Computed values

* TaNbMoAu (space group F-43m): PBEsol lowest Γ-point phonon frequency excluding acoustic modes (imaginary reported as negative) 117.1 cm⁻¹